Simulation summary

KI, (001) film, about 11 Å thick, with Cs for the outermost K
functional: PBEsol
conduction band minimum below the vacuum level: 1.2 eV